Compound	Space group	System	Theory	Result
Cu	Fm-3m	cleavage through a sheet of Zn on Cu sites in the (100) plane, 3.92 Zn per nm² or 1 per 4 primitive cells of the plane, neutral cell, cut between atomic planes 1.79 Å apart, with Zn in the crystal before cleaving	DFT (r2SCAN)	Bader charge of Zn 0.27 e; shortest Zn-Cu distance 2.527 Å; expansion normal to the sheet 0.08 Å
Ni2Al3	P-3m1	Zn migration by the vacancy mechanism, on Al's site, paired with a vacancy of Al	DFT (r2SCAN)	Bader charge of Zn (at the transition state) 0.05 e; magnetic moment of Zn (at the transition state) 0 μB; relaxation volume (at the transition state) -2.3 Å³; shortest Zn-Ni distance (at the transition state) 2.46 Å; shortest Zn-Al distance (at the transition state) 2.68 Å